r2SCAN+rVV10 predicts that triclinic Mo₂TiHfO₁₀ [No. 2] (+2.4% [001] uniaxial strain) has an elastic strain energy of 6.629 meV atom⁻¹ and a longitudinal stress in uniaxial tension (+) or compression (−) of 6.180 GPa.
r²SCAN predicts that tetragonal TiCaO₃ [No. 140] (+1.6% [100] uniaxial strain) has an elastic strain energy of 2.081 meV atom⁻¹ and a longitudinal stress in uniaxial tension (+) or compression (−) of 3.964 GPa.
PET-OMAD-S (machine-learned potential) predicts that orthorhombic AlHf₇C₂N₂ [No. 25] (-1.5% isotropic strain within the (001) plane) has an elastic strain energy of 8.787 meV atom⁻¹ and an average in-plane stress (tensile positive) of -6.355 GPa.
PBEsol gives monoclinic Cd₂Pb₄Te₅Se [No. 12] (-1% isotropic strain within the (001) plane) an elastic strain energy of 1.169 meV atom⁻¹ and an average in-plane stress (tensile positive) of -0.614 GPa.
rev-vdW-DF2 gives trigonal AlGa₃Se₃S [No. 156] (+0.75% isotropic strain within the (0001) plane) an elastic strain energy of 0.759 meV atom⁻¹ and an average in-plane stress (tensile positive) of 0.830 GPa.
r2SCAN+D3(BJ) predicts that Au (ε = +2.4% along [110], all other strain components zero) (remark: doubtful: the k-mesh, or the interpolation on it, may be too coarse) has an elastic strain energy of 3.788 meV atom⁻¹ and a longitudinal stress in uniaxial tension (+) or compression (−) of 3.314 GPa.
PBEsol predicts that delafossite YCuO2 [R-3m] (+2.4% biaxial strain in the (10-10) plane, other dimensions held) has an elastic strain energy of 15.79 meV atom⁻¹ and an average in-plane stress (tensile positive) of 7.202 GPa.
SevenNet-l3i5 (machine-learned potential) predicts that Ti2Nb2MoNi [P4mm] (+1.5% biaxial strain in the (110) plane) has an elastic strain energy of 2.649 meV atom⁻¹ and an average in-plane stress (tensile positive) of 1.698 GPa.